Simulation summary

cubic zirconium oxide sulfide was studied in r2SCAN with independent particles and r2SCAN's gap, where its IPA optical dielectric constant equals 7.20, its reciprocal dispersive power equals 12.0 and its spread in the absorption edge across light polarizations equals 0.00 eV.
Ca2Rh3P in R-3m was studied in r2SCAN, where its net magnetic moment μ equals 0.0 μ_B/atom.
Within r2SCAN, ZnGeTeO6 in P312 is found to have an electron density-of-states effective mass of 0.287 m₀, an electron effective mass in the lightest direction of 0.275 m₀, an electron effective mass in the heaviest direction of 0.332 m₀, a splitting between the lowest and next conduction bands at the conduction band minimum of 3.85 eV, a m*_DOS,h of 12.709 m₀ and a lowest hole effective mass in any crystal direction of 1.522 m₀.
Within r2SCAN, La4GeC4 in I-42d is found to have a formation energy from the elements of -0.4 eV per atom.